{"compound": "trigonal NbW2MoSe8", "space_group": "P3m1, no. 156", "method": "PBEsol", "near-Fermi-level density of states (DOS, window half-width ≈ 0.4 eV) [states/eV per atom]": 0.218}
{"compound": "trigonal TaNbVN3", "space_group": "P3m1, no. 156", "method": "revPBE", "near-Fermi-level density of states (DOS, window half-width ≈ 0.4 eV) [states/eV per atom]": 0.301}
{"compound": "tetragonal IrAgCuAl9", "space_group": "P4mm, no. 99", "system": "under biaxial strain of +2.25% in the (001) plane", "method": "rSCAN", "near-Fermi-level density of states (DOS, window half-width ≈ 0.4 eV) [states/eV per atom]": 0.329}
{"compound": "cubic MnZn4", "space_group": "Im-3m, no. 229", "method": "revTPSS", "remark": "not the ground state; doubtful", "near-Fermi-level density of states (DOS, window half-width ≈ 0.4 eV) [states/eV per atom]": 0.735}
{"compound": "cubic KLiTi4O8", "space_group": "F-43m, no. 216", "method": "PBE", "near-Fermi-level density of states (DOS, window half-width ≈ 0.4 eV) [states/eV per atom]": 0.371}
{"compound": "Co2Ni3Si10", "space_group": "R-3m", "system": "+1.6% biaxial strain in the (0001) plane, other dimensions held", "method": "PBEsol", "near-Fermi-level density of states (DOS, window half-width ≈ 0.4 eV) [states/eV per atom]": 0.239, "E_strain [meV/atom]": 7.876, "half-trace of the in-plane stress tensor (compression negative) [GPa]": 5.933}
{"compound": "monoclinic Pt2Ni6GeSi7", "space_group": "Pm, no. 6", "system": "under biaxial strain of -3% in the (001) plane", "method": "LDA", "near-Fermi-level density of states (DOS, window half-width ≈ 0.4 eV) [states/eV per atom]": 0.341}
{"compound": "FePt2Ni9", "space_group": "Cmmm", "system": "+1.5% biaxial strain in the (001) plane", "method": "PBE", "near-Fermi-level density of states (DOS, window half-width ≈ 0.4 eV) [states/eV per atom]": 1.297, "DOS spin polarization near E_F [%]": -56.84, "highest spin moment of any atom [μ_B]": 2.921, "E_strain [meV/atom]": 3.470, "half-trace of the in-plane stress tensor (compression negative) [GPa]": 3.088}
{"compound": "CoZnO2", "space_group": "Cm", "system": "-2% biaxial strain in the (001) plane", "method": "PBEsol", "remark": "doubtful", "near-Fermi-level density of states (DOS, window half-width ≈ 0.4 eV) [states/eV per atom]": 0.441}
{"compound": "SrFeO2", "space_group": "P4/mmm", "system": "no spin", "method": "LDA", "near-Fermi-level density of states (DOS, window half-width ≈ 0.4 eV) [states/eV per atom]": 1.022}
{"compound": "monoclinic W2Mo2BP", "space_group": "P21, no. 4", "system": "+1.5% axial strain in the [100] direction", "method": "optB86b-vdW", "near-Fermi-level density of states (DOS, window half-width ≈ 0.4 eV) [states/eV per atom]": 0.561}
{"compound": "trigonal SbB5N6", "space_group": "P3m1, no. 156", "method": "r²SCAN+D3(BJ)", "near-Fermi-level density of states (DOS, window half-width ≈ 0.4 eV) [states/eV per atom]": 0.040}